Simulation summary

Hf$_{6}$VZn$_{5}$ in #65 by DFT (r2SCAN) → distance between the nearest hafnium and zinc atoms 2.80 Å, distance between the nearest hafnium and vanadium atoms 2.85 Å
Ba2In3Bi4 in Cmce by r2SCAN+rVV10 → Fermi-level DOS including spin-orbit effects 0.46 per eV per atom
InZnZr$_{4}$ in #12 by DFT (r2SCAN) → N(E$_{F}$) 0.73 per eV per atom
BePZr$_{2}$ in #11 by DFT (r2SCAN) → principal component of the electric field gradient at the beryllium site 0.29 ×10²¹ V/m², beryllium electric field gradient (EFG) asymmetry parameter 0.65, size of the Be NMR quadrupolar coupling C$_{Q}$ 0.367 MHz, highest NQR transition frequency for Be 0.196 MHz, principal component of the electric field gradient at the phosphorus site -1.06 ×10²¹ V/m², phosphorus electric field gradient (EFG) asymmetry parameter 0.31
YMg4Ir in Pmma by DFT (r2SCAN) → N(E$_{F}$) 0.53 per eV per atom
In$_{4}$Ni$_{2}$Tm$_{5}$ in #55 by DFT (r2SCAN) → N(E$_{F}$) 0.55 per eV per atom
C$_{2}$Cl$_{4}$O$_{2}$ in #14 by r2SCAN+rVV10 → distance between the nearest carbon and oxygen atoms 1.19 Å, distance between the nearest carbon and chlorine atoms 1.73 Å
Rh4SnSi3 in Pm by DFT (r2SCAN) → free-carrier plasma energy without interband screening 3.46 eV, lowest unscreened intraband plasma energy over electric-field directions 1.70 eV, energy of the lowest plasmon mode 20.03 eV, solar absorptance at zero transmittance 52 %, luminous transmittance of a 10 nm thick film 22 %, spectral width of the hyperbolic regime 0.26 eV